Simulation summary

1. decomposition of adsorbed RhCl(PF3) to adsorbed RhCl and adsorbed PF3 on the Rh(100) surface: rev-vdW-DF2 (remark: an earlier saddle may be higher) Rh-F distance in the transition state (breaking bond) 2.54 Å, magnitude of the transition state's imaginary frequency (rigid slab) 16 cm-1, net Bader charge on the adsorbate in the transition state -0.27 e, zero-point correction to the forward barrier -0.03 eV